Computed values

When strontium orthogermanate (Sr2GeO4) in No. 227 is calculated with HSE06, the calculated Eg^dir is 3.30 eV, the mass per unit volume is 4.98 g/cm³ and the E_compound − E_competing phases is 252 meV/atom.

When Al2TeSe2 in I41md is calculated with HSE06, the calculated Eg^dir is 3.28 eV.

We ran HSE06 on AgZn3GaS5 in P1 and found that its calculated Eg^dir is 2.80 eV, its mass per unit volume is 4.28 g/cm³ and its E_compound − E_competing phases is 12 meV/atom.

In the lab, Li2MnSnSe4 (orthorhombic) shows a band gap of 2.03 eV. We ran HSE06 on Li2MnSnSe4 in I-4 and found that its calculated Eg^dir is 2.54 eV and its calculated band gap including spin-orbit coupling is 2.47 eV.